* K2Ge2O5 in Pbcn, no spin: r2SCAN+U+rVV10 ρ_calc 3.21 g/cm³